SiMe3(NMe2) adsorbed on α-cristobalite SiO2(101) with 4.9 single silanols per nm², associative (non-dissociative) adsorption at 0.61 nm⁻² by RPA+rSE@PBEsol//r2SCAN+rVV10 (remark: not checked against measurements) => adsorption energy (negative if bound) -0.96 eV
rock-salt MgO, H$_\text{i}$-V$_\text{Mg}$ pair, minimum-energy configuration at every charge state by DD-r2SCAN (remark: the supercell may bias an open shell's anisotropy; not checked against measurements) => slope of the formation energy with tensile biaxial strain in the (001) plane (charge 0, minimum over orientations) -93 meV/%, slope of the formation energy with tensile biaxial strain in the (001) plane (charge 0, maximum over orientations) -4 meV/%, slope of the formation energy with tensile strain under uniaxial stress along [110] (charge 0, minimum over orientations) -44 meV/%, slope of the formation energy with tensile strain under uniaxial stress along [110] (charge 0, maximum over orientations) -2 meV/%
Si$_{0.75}$Ge$_{0.25}$(001) channel strained to Si with HfO$_{2}$/SiO$_{2}$ as gate dielectric, Si dangling bond (backed by two Ge and one O) (charge -1; at the Si0.75Ge0.25/SiO2 interface at the channel's lower face; nearest its centre are Si at 0.0 Å, O at 1.7 Å and Ge at 2.5 Å) in a stack by PBEsol on HSE06 geometries (remark: atoms' shifts narrowly missed their lab check; one small model of the interface; the alloy is an ordered stand-in) => initial-state O 1s binding-energy shift caused by the defect (one atom 4.0 Å from the defect's centre) -0.17 eV, initial-state O 1s binding-energy shift caused by the defect (one atom 4.1 Å from the defect's centre) -0.16 eV, initial-state Si 2p binding-energy shift caused by the defect (one atom 4.1 Å from the defect's centre) -0.29 eV, initial-state Si 2p binding-energy shift caused by the defect (one atom 4.2 Å from the defect's centre) -0.32 eV, initial-state Ge 2p binding-energy shift caused by the defect (one atom 4.2 Å from the defect's centre) -0.28 eV, initial-state O 1s binding-energy shift caused by the defect (one atom 4.2 Å from the defect's centre, the lower in value of 2 sorts there) -0.23 eV
H-transfer step from adsorbed CH$_{3}$CHC to the Ru(10$\bar{1}$1) surface, CH$_{3}$CHC* → CH$_{2}$CHC* + H* by RPBE//rev-vdW-DF2 (remark: not checked against measurements) => reaction energy (each species adsorbed separately) -0.16 eV
aqueous cleavage of the Al-O bond of [Al(OH)3-OSi(OH)3]⁻ (a cluster model of a silicate of Al) by acid hydrolysis with H3O⁺, hydrolysis in 1 M etchant with 3 extra explicit solvent waters by LC-ωPBE-D3(BJ)/SMD//B3LYP-D4 (remark: this method missed its lab check; the change with temperature is unreliable; the metal has fewer neighbors than in many solids, so may react far more easily than its film; the metal may hold too few waters; ωB97M-V's barriers on metals are below measured ones; forms with a further bridge, which can be much lower, were left out) => log10 of the Eyring rate per bond in s⁻¹ (80 °C, 1 mol/L of etchant) 6.1, log10 of the Eyring rate per bond in s⁻¹ (160 °C, 1 mol/L of etchant) 6.0
CH$_{2}$OH_ads → HCHO_ads + H_ads on aluminum-terminated theta-phase CuAl$_{2}$(001) by optB88-vdW//rev-vdW-DF2 (remark: not checked against measurements) => reaction energy (each species adsorbed separately) -1.18 eV
monoclinic InGaZnO$_{4}$ [P2/m], H$_\text{i}$-V$_\text{Zn}$ pair, Ga and Zn ordered in rows, charge 0, spin 1/2, about C1 symmetry, nucleus: Ga with 5 O at 1.87 to 2.11 Å, 1.89 Å from the atom with the most spin by PBEsol on HSE06 geometries (remark: this charge is never the stable one) => quadrupole coupling eQVzz/h of ⁶⁹Ga -9.27 MHz, net spin on the atom (in its Voronoi cell) -0.007 electrons
pristine Mo(110), C atom (bonded to H and 2 C, and to Mo of the surface) of intact adsorbed acetylacetone (enol), coverage 0.89 × 10¹⁴ cm⁻² by r2SCAN ΔSCF on r2SCAN+rVV10 geometries (remark: not checked against measurements) => core-level C 1s binding-energy shift (relative to C bonded to H and 2 C in gaseous Hacac, after adding the adsorbate-free surface's work function) -1.34 eV, initial-state part of the C 1s shift (relative to C bonded to H and 2 C in gaseous Hacac, after adding the adsorbate-free surface's work function) 1.60 eV, final-state (screening) part of the C 1s shift (relative to C bonded to H and 2 C in gaseous Hacac, after adding the adsorbate-free surface's work function) -2.94 eV
Heusler LiNi$_{2}$Sn, DFT-r2SCAN optimised crystal structure by PBEsol + Boltzmann transport with a constant relaxation time (remark: the same calculation in r2SCAN missed its lab check on Hall coefficients for a constant mean free path; the lattice has imaginary phonons at 295 K in one or more functionals) => ordinary weak-field Hall coefficient at 295 K (negative if electron-like) 0.332 ×10⁻¹⁰ m³/C
LaF$_{3}$(0001) slab, reaction La* + F* + iPrOH(g) → La(OiPr)* + HF(g) at a top La atom (originally bonded to 9 F), surface unit cell of 1.33 nm² by r2SCAN+rVV10 (remark: not checked against measurements) => reaction energy of the ligand's uptake 0.37 eV
amorphous In-Ga-Zn oxide (In:Ga:Zn = 4:1:1), In atom (bonded to 5 O; 3.19 Å from the defect) at an O vacancy (charge +2; the missing O was bonded to 2 In and 1 Ga; nearest metals In at 2.1 Å, In at 2.2 Å, Ga at 2.2 Å, In at 3.2 Å and In at 3.9 Å) by r2SCAN (remark: not checked against measurements; a learned potential made the glass; without the cell's charged background, about 0.2 eV higher per unit of positive charge; with the core hole its sign may differ) => initial-state In 1s binding-energy shift (relative to its element's mean in the defect-free film) 0.08 eV, initial-state In 1s binding-energy shift (relative to the same atom without the defect) 0.23 eV
CH$_{2}$NH* fragmentation step giving CH$_{2}$* + NH* on an Cu(111) slab by r2SCAN+rVV10//rev-vdW-DF2 (remark: not checked against measurements) => reaction energy (each species adsorbed separately) 0.50 eV
tetragonal PbTiO$_{3}$(001) thin film (space group P4mm) with platinum (001) top and bottom electrodes shorted together, 17 cation planes thick, ending in PbO, fcc Pt strained to fit the film, single domain, with Ba in place of all the outermost cations at its top interface, polarized away from the top interface, planes counted from the interface that the polarization points away from by r2SCAN+rVV10 (remark: not checked against measurements; an interface reacted) => out-of-plane polar cation-anion offset in cation plane 7 0.42 Å, out-of-plane polar cation-anion offset in cation plane 8 0.31 Å, out-of-plane polar cation-anion offset in cation plane 9 0.42 Å, out-of-plane polar cation-anion offset in cation plane 10 0.32 Å, out-of-plane polar cation-anion offset in cation plane 11 0.42 Å, out-of-plane polar cation-anion offset in cation plane 12 0.31 Å
4H-SiC, V$_\text{Si}$-N$_\text{C}$ pair, 4H polytype, C(h) and Si(k) sites, q = 0, S = 3/2, symmetry ~Cs by r2SCAN on HSE06 geometries (remark: a state with opposed spins is lower; not HSE06's ground state) => net spin on all the C atoms 2.81 electrons, net spin on all the N atoms 0.06 electrons, net spin on all the Si atoms 0.14 electrons
reaction Rh(CH3CH(CH2)CH3)(PF3)2* → Rh(CH3C(CH2)CH3)(PF3)2* + H* on Al/Rh-terminated RhAl(110) by rev-vdW-DF2 (remark: this method puts whole depositions too far uphill; a bond is so stretched that an adsorbate may be little more than its pieces) => reaction energy (each species adsorbed separately) -0.32 eV
O vacancy with two H inside, in amorphous GaZnO (cation ratio Ga:Zn = 1:1), averaged across sites by HSE06 + transition-state theory with r2SCAN prefactors (remark: a learned potential made the glass; not checked against measurements) => log10 of the lowest-barrier hop's rate per second (charge 0, from two H on metals to one H on metal and a hydroxyl, at 100 °C) -6.7, log10 of the lowest-barrier hop's rate per second (charge 0, from two H on metals to one H on metal and a hydroxyl, at 250 °C) -1.1, log10 of the lowest-barrier hop's rate per second (charge 0, from two H on metals to one H on metal and a hydroxyl, at 400 °C) 2.1
amorphous HfO$_{2}$/amorphous InGaZnO$_{4}$ heterostructure, O atom (bonded to 3 Ga at 1.86 to 1.93 Å; 4.7 Å into the amorphous InGaZnO4 from the interface) in a stack by HSE06 (remark: one small model of the interface) => intrinsic-atomic-orbital (IAO) charge of O (ground state) -0.77 e
unpassivated clean In$_{0.5}$Ga$_{0.5}$P(110) surface, reaction PH3(g) → PH2* + H* (dissociative adsorption; PH2 goes to the Ga atom and H to the P atom) at two bonded surface atoms (bare Ga and bare P), surface cell area 1.36 nm² by ωB97M-V//r2SCAN+rVV10 (remark: not checked against measurements; one random arrangement of the alloy) => adsorption energy before reaction (negative if bound) -0.76 eV, reaction energy (from the separated reactants to the product) -0.79 eV
CH$_{3}$N(a) → CH$_{3}$(a) + N(a) on CoSi$_{2}$(110)-Co/Si by rev-vdW-DF2 (remark: not checked against measurements) => reaction energy (each species adsorbed separately) 0.57 eV
splitting of surface-bound N$_{2}$H$_{4}$ into 2 surface-bound NH$_{2}$ fragments on iridium(111) with a pre-existing fluorine coverage of 13.6 atoms per nm², 1.03 nm² surface supercell by RPBE//rev-vdW-DF2 (remark: any barrier to entering the layer is left out; no saddle, and the path may rise further) => energy of the proposed path's top relative to the gas-phase reactant -2.23 eV
the reaction Rh(EtCp)(chd)* + O* → Rh(chd)* + cyclo[C(CH2CH3)(O)CHCHCHCH]* on Rh(211), chd: 1,3-cyclohexadiene by RPBE//rev-vdW-DF2 (remark: this method puts whole depositions too far uphill) => reaction energy (each species adsorbed separately) -0.86 eV
isomerization of the cyclic adsorbate cyclo[C(CH)CCHCHCH]* to ring-opened CHCCHCHCHC* on Pt(111) by harmonic transition-state theory on r2SCAN+rVV10//rev-vdW-DF2 (remark: the same calculation in rev-vdW-DF2 missed its lab check on barriers) => log10 of the forward rate constant in s⁻¹ (200 °C) 3.0, log10 of the forward rate constant in s⁻¹ (300 °C) 4.9, log10 of the forward rate constant in s⁻¹ (400 °C) 6.2, log10 of the backward rate constant in s⁻¹ (300 °C) 0.1
O-site vacancy in amorphous quaternary In–Ga–Zn–O, In:Ga:Zn = 2:1:3, avg. of 3 O sites, NN = 1 In + 1 Ga + 2 Zn by HSE06 (remark: a learned potential made the glass; not checked against measurements; the RPA puts such levels lower in energy; leaves out sites that trap nothing; some of its traps are shallow in r2SCAN, and may ionise in a larger cell) => transition level below conduction band (+2/0) -0.43 eV
cubic NiSi$_{2}$ [Fm$\bar{3}$m], self-supporting film (orientation (111), thickness 2.18 nm), 21 atomic layers, Si termination top and bottom, bulk-truncated d$_{12}$(Si–Ni) = 0.78 Å by RPBE on rescaled r2SCAN geometries => density of states at the Fermi level 0.324 states/(eV atom)
reaction 7 CoSi(s) + Co(acac)3(g) → 4 Co2Si(s) + 3 SiO2(s) + 39/4 C(s) + 21/4 CH4(g), acac: acetylacetonate by RPBE//rev-vdW-DF2 (remark: this method missed its lab check, putting depositions too far uphill) => electronic reaction energy -13.02 eV, reaction free energy with each gas at 1 bar (200 °C) -15.33 eV, reaction free energy with each gas at 1 bar (300 °C) -15.73 eV, reaction free energy with each gas at 1 bar (400 °C) -16.12 eV
NH$_{2}$/NH-terminated amorphous Si$_{3}$N$_{4}$ (4.3 NH$_{2}$/nm², 4.3 NH/nm²), reaction [C4H10O3Si]H* + HfCl4 → [C4H10O3Si]HfCl3* + HCl at a full inhibitor layer of butyltrihydroxysilane (bound by Si(nBu)(OH)3 + NH2* → SiC4H11O3* + NH3; 3.4 per nm²), 1.16 nm² surface unit cell by r2SCAN+rVV10 (remark: not checked against measurements; from a constrained structure, not a true saddle; its edge-sharing tetrahedra may be unusually reactive; one patch of a glass that a learned potential made; the slab has a lower form; the top may be a constrained point on the way into the layer) => transition-state energy (relative to the separated reactants) -0.50 eV
HfO$_{2}$/SiO$_{2}$/Si(001) stack with Al doping in the dielectric, Hf atom (bonded to 5 O at 1.99 to 2.14 Å; 2.6 Å into the amorphous HfO2 from the SiO2/HfO2 interface nearest the channel's lower face) in a stack by HSE06 ΔSCF (remark: atoms' shifts narrowly missed their lab check; one small model of the interface; a final state kept from drawing electrons into an empty level; the frozen core made Hf's shifts 21% too large in test molecules) => core-level Hf 4f binding-energy shift (relative to the mean line inside the amorphous HfO2) -0.10 eV
gaseous SiFBrI2⁻, doublet, anion of: bromofluorodiiodosilane by ωB97X-D3(BJ) => Si-F distance 1.620 Å, Si-Br distance 2.286 Å, Si-I distance (center to ligand) 2.645 Å, Br-Si-F angle 102 degrees, Br-Si-I angle 103 degrees, F-Si-I angle 97 degrees
NH$_{2}$O⁻-induced Si–C bond scission in SiF$_{3}$–CH$_{3}$ (low-k OSG cluster model) in aqueous solution, 3 additional explicit water molecules, 1 M etchant, associative mechanism by ωB97M-V/C-PCM//B3LYP-D4 (remark: this method missed its lab check; the change with temperature is unreliable) => log10 of the Eyring rate per bond in s⁻¹ (80 °C, 1 mol/L of etchant) -8.1
gaseous Sn(tBu)(NMe2)2⁻, singlet, anion of: (tert-butyl)bis(dimethylamido)tin by ωB97X-D3(BJ) => Hirshfeld charge on the Sn atom 0.15 e, Hirshfeld charge on the tert-butyl ligand -0.36 e, Hirshfeld charge on each dimethylamido ligand -0.39 e
Pt(CH$_{3}$)$_{2}$(CO)(ads) on PtSi(011) (b < a < c setting) with outermost Si layer by optB88-vdW//rev-vdW-DF2 (remark: the same calculation in rev-vdW-DF2 missed its lab check; some starts fell apart, so it may be short-lived) => formation energy (against Pt(s), CH4(g), H2O(g) and H2(g)) 2.75 eV
orthorhombic Ru$_{2}$Si [Pnma], r²SCAN meta-GGA geometry, axes labelled c, a, b from longest to shortest by HSE06 + Boltzmann transport with a constant relaxation time (remark: the same calculation in r2SCAN missed its lab check on Hall coefficients for a constant mean free path; a component's sign depends on the scattering that is assumed) => ordinary weak-field Hall coefficient at 295 K (negative if electron-like) (field along a) 3.15 ×10⁻¹⁰ m³/C, ordinary weak-field Hall coefficient at 295 K (negative if electron-like) (field along b) 1.33 ×10⁻¹⁰ m³/C, ordinary weak-field Hall coefficient at 295 K (negative if electron-like) (field along c) 0.426 ×10⁻¹⁰ m³/C, ordinary weak-field Hall coefficient at 295 K (negative if electron-like) (averaged over directions) 1.64 ×10⁻¹⁰ m³/C